First-principles data

Formula  Symmetry  Case  Theory  Remark  Surface energy [J/m2]
TiNbO4  Cmmm  (010) surface, 10.1 Å film  RPBE  doubtful: it includes the strain energy of another functional's geometry  0.37
PbAs<sub>2</sub>O<sub>6</sub> (11-20) surface  P-31m, #162  5.0 Å thick film  DFT-PBE  -  0.35